## TaLa₂NaO₆ (#146), nitrogen substituting for oxygen (N_O) (site 1 of 2), 1 in 24
DFT (PBEsol) results
cell parameter a: 5.835 angstrom
c: 14.36 angstrom
d_avg (doped site to nearest atom): 2.074 angstrom
relative change in volume per atom: 0.389 %

## PtBr₂I₂ (#12), tellurium substituting for bromine (Te_Br), 1 in 10
r2SCAN+D3(BJ) results
cell parameter a: 8.355 angstrom
unit cell dimension b: 9.138 angstrom
c: 3.961 angstrom
d_avg (doped site to nearest atom): 2.641 angstrom
relative change in volume per atom: 0.571 %